When Nb substituting for W in LuWO4 (P2/c) (1 in 4) is calculated with r2SCAN, the lattice constant a is 5.050 Å, the lattice constant b is 5.456 Å, the lattice constant c is 5.181 Å, the mean distance from the doped site to its 6 nearest neighbours is 2.028 Å and the change in volume per atom is 0.139 %.
We ran HSE06 on a tetragonal VPd2NiGe2(001) slab (#115) (slab thickness = 13.3 Å) and found that its magnetic moment is 0.52 μB per atom.
We ran vdW-DF-C09 on a Mg_Sc center (8-fold site) in rhombohedral Sc4IrPt2Zn (#166) (1 in every 16 substituted) (remark: doubtful: it includes the strain energy of another functional's geometry) and found that its substitution energy is 0.59 eV.
When a neutral v_N center (site 4 of 4) in rhombohedral Sn3Ge2SiN8 (#160) (56-atom simulation cell) is calculated with HISS (remark: doubtful: the step to a band edge, which was taken from another method's bands, may not hold here), the calculated widest gap near the Fermi level is 1.743 eV.
When Sr2NiCuP2 (P-6m2) is calculated with PET-OMat-S (machine-learned potential), the bulk modulus is 69 GPa.
We ran HSE06 on a hexagonal Mn3Ga(10-10) slab (#194) (slab thickness = 8.8 Å) (remark: not the ground state) and found that its density of states within about 0.2 eV of the Fermi level is 0.391 states/eV per atom, its spin polarisation near the Fermi level is -30.48 % and its largest spin moment on one atom is 3.946 μB.
We ran r2SCAN on a monoclinic SnBiSe3(010) slab (#11) (slab thickness = 8.1 Å) and found that its calculated band gap is 1.09 eV.
We ran B1WC on cubic CuAgB2C8N8 (#216) and found that its onset of strong absorption (10 per μm) is 4.697 eV, its reflectance at 589 nm is 6.668 %, its refractive index at 589 nm is 1.696, its extinction coefficient at 589 nm is 0.000, its refractive index at 193 nm is 1.560 and its extinction coefficient at 193 nm is 0.751.